Computed values

When Cl-exchanged Si(110):H (one H per top Si atom) with 4.8 H per nm² converted to Cl (1.25 nm² cell) is calculated with r2SCAN+rVV10, the mean Bader charge before the modification (surface Si bonded to 1 Cl of the added atoms) is 0.67 e, the mean Bader charge after the modification (surface Si bonded to 1 Cl of the added atoms) is 0.57 e, the mean length of the intact back bonds to Si before the modification (surface Si bonded to 1 Cl of the added atoms) is 2.346 Å and the mean length of the intact back bonds to Si after the modification (surface Si bonded to 1 Cl of the added atoms) is 2.339 Å.

We ran CCSD(T)//PBE0-D3(BJ) on the gas-phase reaction SiH3(NEt2) → SiH(NEt2) + H2 and found that its reaction enthalpy at 298 K is 143.9 kJ/mol.